Simulation summary

[HSE06 + one-dimensional multiphonon theory] bixbyite In2O3, pair made of the In vacancy and F incorporated on the O sublattice, at the In site with 6 O neighbors (average distance 2.19 Å), spin moment 2 μB in the +2 charge state and 1 μB in the +1 charge state (remark: the same atoms are lower as another defect; the carrier changes its orbital on the way; the host also self-traps holes; from an extrapolated curve; the repulsion is overstated; such values missed their lab check badly, and real capture can be far faster): direct multiphonon capture cross-section at 300 K (hole capture at charge +1) = 1.1e-21 cm², direct multiphonon capture cross-section at 150 K (hole capture at charge +1) = 1.8e-23 cm², direct multiphonon capture cross-section at 450 K (hole capture at charge +1) = 7.5e-21 cm², direct multiphonon capture coefficient at 300 K (hole capture at charge +1) = 5.8e-15 cm³/s, activation energy of the capture cross-section near 300 K (hole capture at charge +1) = 0.13 eV
[rev-vdW-DF2] Ni(cyclo[CCHCHCHCH])(NO) adsorbed on Ni/Si-terminated NiSi(010) (axes b < a < c) (remark: this method missed its lab check; an adsorbate's ring lies on the surface, and has nearly left its metal): formation energy (against Ni(s), CH4(g), NH3(g), H2O(g) and H2(g)) = 6.69 eV